Computed values

When Rb4HfTe4 (I-42m) is calculated with LC-ωPBE, the computed direct gap Eg,dir is 7.344 eV.
When GaAl7P2As6 (Pm) is calculated with HSE06, the computed direct gap Eg,dir is 2.127 eV.
When tetragonal double perovskite Cs2AgAuCl6 ([001] axis strained uniaxially by +0.8%) is calculated with PBEsol, the computed direct gap Eg,dir is 0.597 eV.
We ran TPSSh on CuInSnTeSe3 (P1) and found that its computed direct gap Eg,dir is 1.011 eV.